GaS, two-dimensional structure, fixed GaSe cell
functional: rSCAN
valence band maximum below the vacuum level: 6.3 eV

Sb2S3, two-dimensional structure
functional: PBEsol
valence band maximum below the vacuum level: 5.8 eV

Ga4N3Cl3, two-dimensional structure
functional: PBEsol
remark: doubtful
valence band maximum below the vacuum level: 6.6 eV

CoC2N2S2, sheet
functional: HSE03
valence band maximum below the vacuum level: 5.8 eV

MoTe2, two-dimensional structure
functional: PBE
valence band maximum below the vacuum level: 4.8 eV

ordered BiAsSe0.5TeS1.5, two-dimensional structure
functional: PBE
remark: doubtful
valence band maximum below the vacuum level: 5.4 eV

ordered Hf0.5Zr0.5Se2, two-dimensional structure, ε_biax = +1% in plane
functional: r2SCAN
valence band maximum below the vacuum level: 6.0 eV

ordered In0.5Ga0.5Se, two-dimensional structure
functional: PBEsol
remark: doubtful
valence band maximum below the vacuum level: 6.1 eV

CdZnCl4, sheet, +0.5% biaxial strain in its plane
functional: PW91
valence band maximum below the vacuum level: 7.9 eV

BiSbS3, two-dimensional structure
functional: HSE06@PBE
remark: doubtful
valence band maximum below the vacuum level: 6.6 eV

GeSe, two-dimensional structure, ε_biax = -2% in plane
functional: PBEsol
remark: doubtful: the k-points may have missed a band edge, or a crossing of bands
valence band maximum below the vacuum level: 4.0 eV

SnSb2Se2Te2, two-dimensional structure
functional: RPBE
remark: doubtful
valence band maximum below the vacuum level: 4.5 eV

BiGe2SbS5, two-dimensional structure, ε_biax = +0.75% in plane
functional: r2SCAN
remark: doubtful
valence band maximum below the vacuum level: 5.7 eV

Bi2Te3, sheet
functional: PBE
valence band maximum below the vacuum level: 5.4 eV

GeSSe, two-dimensional structure
functional: HSE03
valence band maximum below the vacuum level: 6.2 eV

ZrTi2SnS8, sheet, +2% biaxial strain in its plane
functional: MS2
valence band maximum below the vacuum level: 6.6 eV

PbBi2Se4, two-dimensional structure
functional: HSE06+D3(BJ)
valence band maximum below the vacuum level: 6.2 eV

SnI2, two-dimensional structure, fixed PbI2 cell
functional: HSE06
valence band maximum below the vacuum level: 6.4 eV

CdI2, two-dimensional structure
functional: LDA
valence band maximum below the vacuum level: 6.4 eV

InI, two-dimensional structure
functional: r2SCAN
valence band maximum below the vacuum level: 4.8 eV

MoSeTe, sheet, +4.8% biaxial strain in its plane
functional: PBE
remark: doubtful
valence band maximum below the vacuum level: 5.4 eV

W2MoS3Se3, two-dimensional structure, +3.6% in-plane uniaxial strain perpendicular to the shortest lattice vector
functional: PBEsol
remark: doubtful
valence band maximum below the vacuum level: 5.4 eV

BiSbSe3, two-dimensional structure, uniaxial ε = +1% along the shortest lattice translation
functional: PBEsol
valence band maximum below the vacuum level: 5.6 eV

ZrS2, sheet, -1.5% uniaxial strain along a shortest lattice vector
functional: WC
valence band maximum below the vacuum level: 6.3 eV

CdTiCl6, two-dimensional structure, ε_biax = +0.8% in plane
functional: PBEsol
valence band maximum below the vacuum level: 7.8 eV

WSeTe, two-dimensional structure
functional: PBE
remark: doubtful
valence band maximum below the vacuum level: 5.3 eV

Hg3AsSe4I, two-dimensional structure, ε_biax = +0.5% in plane
functional: PBEsol
remark: doubtful
valence band maximum below the vacuum level: 5.7 eV

ordered HfS1.5Se0.5, two-dimensional structure
functional: PBE
valence band maximum below the vacuum level: 6.0 eV

CaI2, two-dimensional structure, fixed PbI2 cell
functional: HSE06@PBE
valence band maximum below the vacuum level: 7.4 eV

CdCl2, two-dimensional structure
functional: PBE0@PBE
valence band maximum below the vacuum level: 9.3 eV

ordered MoSe0.5Te1.5, two-dimensional structure, +1% in-plane uniaxial strain perpendicular to the shortest lattice vector
functional: r2SCAN
remark: doubtful
valence band maximum below the vacuum level: 4.9 eV

CPH6F, two-dimensional structure
functional: PBE0@PBE
remark: doubtful
valence band maximum below the vacuum level: 8.2 eV